Kr (R3̄m) / rVV10 / energy relative to the hcp structure 0.01 meV/atom